First-principles data

MoNb (Fd-3m, no. 227) was studied in PBEsol+SOC, where its volume equals 16.3 Å³ per atom.

V₂PbSrO₈ (P-3, no. 147) was studied in HSE06+BSE, where its binding energy of the lowest direct exciton equals 1.096 eV, its energy of the lowest bright exciton equals 3.011 eV and its refractive index at 589 nm with excitons equals 2.136.

GaKRbF₅ (Pmmm, no. 47) was studied in PBEsol+D3, where its formation energy equals -2.85 eV per atom.

Within r²SCAN+D3(BJ)-ATM, AuCaO₂ (C2/m, no. 12) is found to have a formation energy of -1.74 eV per atom.

Within PBEsol, FeTi₃ (Immm, no. 71) is found to have a bulk modulus of 148 GPa.

Within rVV10, Au₂SiS₃ (Cmc2₁, no. 36) is found to have a lowest optical phonon at the zone centre (negative if imaginary) of 34.22 cm⁻¹.

Within r2SCAN, Mg₆SSe₂Te₃ (Pm, no. 6) (+1.2% biaxial strain in the (100) plane) is found to have a lowest optical phonon at the zone centre (negative if imaginary) of 42.34 cm⁻¹, a mean electronic relative permittivity of 4.626 and a long-wavelength refractive index (mean over directions) of 2.151.

Within HSE06, GaSrH₅ (F-43m, no. 216) is found to have a formation energy of -0.20 eV per atom.